Calculated properties

Calculations on Ag replacing Cu in Cu2PuSi2 (space group I4/mmm, No. 139) (substituted fraction x = 1/10) with HSE03 (remark: not the ground state) yield a density of states within about 0.4 eV of the Fermi level of 0.220 states/eV per atom, a spin polarisation near the Fermi level of 5.50 %, a net spin moment of the cell of 25.04 μB and a largest spin moment on one atom of 4.745 μB. With rVV10, we obtain for I replacing Te (3-fold site) in In3Te4 (space group R-3m, No. 166) (substituted fraction x = 1/16) a density of states within about 0.4 eV of the Fermi level of 0.318 states/eV per atom. Calculations on Cu2SbTe3 (space group Cc) with DFT-r2SCAN yield a density of states within about 0.4 eV of the Fermi level of 0.493 states/eV per atom. With DFT-PBEsol, we obtain for Pd5Pt4Ge4 (space group I4/m, No. 87) a density of states within about 0.4 eV of the Fermi level of 0.340 states/eV per atom, a shear modulus (Hill average) of 47.80 GPa, a Young's modulus (Hill average) of 132.1 GPa, an elastic constant C11 of 220.6 GPa, an elastic constant C12 of 151.4 GPa and an elastic constant C13 of 168.4 GPa. With optB88-vdW, we obtain for Ga2Ru2LaB (space group P4/mmm, No. 123) a density of states within about 0.4 eV of the Fermi level of 0.361 states/eV per atom. With DFT-PBEsol, we obtain for U2Ce2B3C5 (space group Pmm2, No. 25) a density of states within about 0.4 eV of the Fermi level of 0.820 states/eV per atom. Calculations on Te replacing P in AlBaP2O8 (space group P-3m1, No. 164) (16.7% Te doping) with DFT-r2SCAN yield a density of states within about 0.4 eV of the Fermi level of 0.492 states/eV per atom. Calculations on As replacing P (6-fold site) in Co5LaP3 (space group Cmcm, No. 63) (substituted fraction x = 1/12) with DFT-r2SCAN yield a density of states within about 0.4 eV of the Fermi level of 0.664 states/eV per atom.